Calculated properties

1. thermal ALD cycle MoO₂Br₂ → purge → SiCl₄ → purge → H₂ → purge for Mo₅Si₃ on the Si-terminated (110) surface of Mo₅Si₃, doses: 10 Pa for 2 s then 100 Pa for 10 s then 100 Pa for 10 s, with 5 s purges: a mean-field microkinetic model on optB88-vdW//rev-vdW-DF2 (worse than guessing on published processes) (remark: this model missed its lab check; some by-products' volatility is assumed; saturation is unsure, as dense layers rebuild the surface; no growth of Mo5Si3, with solid SiO2 favoured; that may be false, as this functional puts deposition too far uphill; not yet steady) net Mo gain per ALD cycle at a substrate temperature of 400 °C 0.00 atoms/nm², net Si gain per ALD cycle at a substrate temperature of 400 °C 0.017 atoms/nm²